Calculated properties

1. PdPtSe₂ [Pmmm], temperature: 300, grain: 50: Boltzmann equation in PET-MAD, on a structure that the potential relaxed and DFT didn't mean phonon thermal conductivity κph at room temperature and 50 nm grain size from the Boltzmann transport equation with a machine-learned interatomic potential 8.60 W/m-K
2. Cu₃Pt₂O₅ [P4₂/m], temperature: 300, grain: 50: Boltzmann equation in PET-OMat, on a structure that the potential relaxed and DFT didn't mean phonon thermal conductivity κph at room temperature and 50 nm grain size from the Boltzmann transport equation with a machine-learned interatomic potential 6.28 W/m-K